First-principles data

Sr2SbTaO6 (R-3), at 6 GPa by HSE06@PBE → calculated direct band gap 2.427 eV
cubic Li4HF3 (Pm-3m), -0.75% uniaxial deformation along [111] by HSE06 → calculated direct band gap 8.662 eV, E(ε) − E(0) 0.320 meV atom⁻¹, applied uniaxial stress (σ > 0 for tension) -1.053 GPa
monoclinic Zn4Pb3Se7 (Cm) by PBE0 → calculated direct band gap 2.492 eV
rhombohedral potassium niobate, (10-10)-plane biaxial strain: +2% by r2SCAN → calculated direct band gap 3.514 eV
monoclinic WTeO6 (P2/m) by SCAN → calculated direct band gap 1.549 eV
trigonal sulfur (S) (P3221), +1.5% strain along the [0001] axis, no transverse cell relaxation by HSE06+D3 → calculated direct band gap 3.482 eV, E(ε) − E(0) 2.347 meV atom⁻¹, applied uniaxial stress (σ > 0 for tension) 1.994 GPa
TaSe2 (P21/c) by HSE06 (remark: doubtful) → calculated direct band gap 0.756 eV
C14H8Se2 (P21/c), at 6 GPa by HLE16 → calculated direct band gap 2.328 eV
tetragonal LiO2Br (P42/ncm) by DD-RSH-CAM → calculated direct band gap 4.993 eV
rhombohedral AlInO3 (R3c), (10-10)-plane biaxial strain: -3% by GW (G₀W₀@HSE06) → calculated direct band gap 4.883 eV
ZrTiPd2Si2 (R3m), +2.4% biaxial strain in the (11-20) plane by HSE06 → calculated direct band gap 1.498 eV, median optical excitation energy 3.394 eV, E(ε) − E(0) 16.06 meV atom⁻¹, average in-plane stress (tensile positive) 5.976 GPa
triclinic C26H8Cl2F14N2O4 (P-1) by GW (G₀W₀@PBEsol) → calculated direct band gap 3.548 eV
monoclinic Ca4Zn2As2BiSb (Cm) by r2SCAN → calculated direct band gap 0.665 eV
monoclinic YSrF5 (C2/c) by HSE06 → calculated direct band gap 9.456 eV
triclinic C20H10N4S2 (P-1) by TPSSh → calculated direct band gap 1.371 eV
hexagonal zinc sulfide, +2.4% [1-100]/[11-20] shear strain by TASK → calculated direct band gap 3.776 eV; vs experiment: unstrained ZnS (2H, P63mc): band gap = 3.91 eV (2 K, gap at Gamma)